Computed values

TcTe2O6(111) (space group I4cm) was studied in r2SCAN (remark: may be polar), where its E_surf equals 0.72 J m-2.